Simulation summary

Task: estimate the PBE result for AgIr (space group Cmmm) (on the lattice of CoAg).
Answer: electronic density of states near the Fermi level (within about 0.2 eV) 0.973 states/eV per atom and ⟨v$_{F}$⟩ 4.213 10⁵ m/s

Q: What does PBEsol give for ZnMnTe$_{2}$ (space group Pnnm)?
A: The electronic density of states near the Fermi level (within about 0.2 eV) is 0.695 states/eV per atom, the spin polarization near the Fermi level is -39.82 % and the highest spin moment of any atom is 2.963 μ_B.

Q: What does PBEsol give for SnCdN$_{2}$ (space group P3m1)?
A: The electronic density of states near the Fermi level (within about 0.2 eV) is 0.187 states/eV per atom and the ⟨v$_{F}$⟩ is 1.801 10⁵ m/s.

Q: What does RPBE give for NiPtRu$_{2}$ (space group C2/m)?
A: The electronic density of states near the Fermi level (within about 0.2 eV) is 1.503 states/eV per atom and the ⟨v$_{F}$⟩ is 2.987 10⁵ m/s.

Task: estimate the r²SCAN+rVV10 result for NbTi$_{2}$HfN$_{4}$ (space group Pmm2) (at 3 GPa).
Answer: electronic density of states near the Fermi level (within about 0.2 eV) 0.381 states/eV per atom

Task: estimate the r2SCAN result for Zn$_{3}$Ni$_{3}$Ge$_{2}$ (space group Pm).
Answer: electronic density of states near the Fermi level (within about 0.2 eV) 0.362 states/eV per atom

Q: What does PBE give for Al$_{4}$ZnPd (space group I422) (+2.4% biaxial strain in the (100) plane, other dimensions held)?
A: The electronic density of states near the Fermi level (within about 0.2 eV) is 0.382 states/eV per atom, the ΔE vs. the undeformed cell is 11.44 meV atom⁻¹ and the mean biaxial stress (tension positive) is 4.484 GPa.

Q: What does PBEsol give for SnFeRu$_{2}$ (space group Fm$\bar{3}$m)?
A: The electronic density of states near the Fermi level (within about 0.2 eV) is 0.654 states/eV per atom, the ⟨v$_{F}$⟩ is 3.414 10⁵ m/s, the spin polarization near the Fermi level is 56.62 %, the Hill-averaged shear modulus G$_{H}$ is 95.59 GPa, the Young's modulus (Voigt–Reuss–Hill average) is 251.1 GPa and the C$_{11}$ is 319.7 GPa.

Task: estimate the PBEsol result for Al$_{4}$Co (space group I4/m).
Answer: electronic density of states near the Fermi level (within about 0.2 eV) 0.467 states/eV per atom

Q: What does PBEsol give for WNb$_{2}$VC$_{4}$ (space group Pmm2) (on the lattice of TaNb2WC4)?
A: The electronic density of states near the Fermi level (within about 0.2 eV) is 0.733 states/eV per atom.

Task: estimate the PBEsol result for NbHf (space group P2$_{1}$/m).
Answer: electronic density of states near the Fermi level (within about 0.2 eV) 1.343 states/eV per atom and ⟨v$_{F}$⟩ 2.977 10⁵ m/s

Q: What does WC give for LiNiAl2 (space group Fm-3m) (at 8 GPa)?
A: The electronic density of states near the Fermi level (within about 0.2 eV) is 0.238 states/eV per atom and the ⟨v$_{F}$⟩ is 9.469 10⁵ m/s.

Q: What does r2SCAN give for Cu3Pt (space group Fm-3m)?
A: The electronic density of states near the Fermi level (within about 0.2 eV) is 0.296 states/eV per atom and the ⟨v$_{F}$⟩ is 8.178 10⁵ m/s.

Q: What does PBE give for Mo$_{4}$Ta (space group R$\bar{3}$m)?
A: The electronic density of states near the Fermi level (within about 0.2 eV) is 0.836 states/eV per atom.

Q: What does PBEsol give for Nb$_{2}$CN (space group P4/mmm) (+2.25% shear strain between [110] and [001]) (remark: doubtful: the differences between the cells may be largely numerical noise or rounding)?
A: The electronic density of states near the Fermi level (within about 0.2 eV) is 0.432 states/eV per atom.

Task: estimate the rev-vdW-DF2 result for ZrPbNAs (space group P3m1) (at 2 GPa).
Answer: electronic density of states near the Fermi level (within about 0.2 eV) 0.405 states/eV per atom and ⟨v$_{F}$⟩ 7.094 10⁵ m/s